r2SCAN on r2SCAN+rVV10 geometries predicts that a C atom (in CH3; bonded to 3 H, and to Si of the surface) of reacted GaMe3 (split into C2H6Ga (on O) and CH3 (on Si)) on non-crystalline SiO2 carrying 4.1 Si-CH3 terminations per nm² of surface (surface concentration Γ = 0.69 nm⁻²) (remark: one small patch, and a learned potential made the glass; other products may be lower) has a Bader atomic charge q(C) in the electronic ground state of -0.76 e, a QTAIM charge of C in the presence of the core hole, including the hole's charge of -1.43 e and an extra electrons in the adsorbate's Bader volumes with the core hole relative to the ground state (overestimate of charge transfer) of 0.22.